TaCrGaC (P-6m2), zirconium-for-tantalum substitution, 1 in 8 by HSE12 => density of states N(E) averaged over approximately E_F ± 0.4 eV 0.235 states/eV per atom, spin polarization P close to the Fermi level 35.88 %, total spin moment per cell 18.22 Bohr magnetons, maximum local spin moment 2.538 Bohr magnetons
LiBeAs (11-20) surface (P63mc), 5.8 Å film by rev-vdW-DF2 => electron affinity (EA) 4.11 eV
In5Al2P7 (P1), zinc-for-indium substitution (site 2 of 5), 1 in 10 by WC (remark: doubtful: it includes the strain energy of another functional's geometry) => ΔE_sub 0.60 eV
betaII-dilithium manganese silicate, neutral missing oxygen atom (site 1 of 3), 32-atom cell by PBEsol => total spin moment per cell 20 Bohr magnetons, maximum local spin moment 4.064 Bohr magnetons
Ca2Pt7GaP3 (I-4m2) by r2SCAN+D3(BJ)-ATM+SOC => density of states N(E) averaged over approximately E_F ± 0.4 eV 0.317 states/eV per atom
Ir2In5, (001)-oriented film, about 11 Å thick, with La for the outermost In by optPBE-vdW => computed electronic band gap 0.00 eV
ordered In0.75Ga0.25Te0.5Se0.5 (Pm) by r2SCAN+D3(BJ) => volume 31.5 Å³ per atom
ordered Sc4AsSe2.5S0.5 (Immm) by PBEsol => volume 19.4 Å³ per atom
Ac2SiBr2, neutral missing bromine atom in a sheet, 35-atom cell by HSE06 => maximum local spin moment 0.040 Bohr magnetons
BaPdTe (I41md) by r2SCAN => average electron effective mass 0.15 m_0
MgZn2O3 (Amm2), iron-for-zinc substitution (site 3 of 4), 1 in 8 by r2SCAN+rVV10 => ΔE_sub 0.92 eV
BaMgPH (P4/nmm) by PET-OMat-S (machine-learned potential) => volume 22.4 Å³ per atom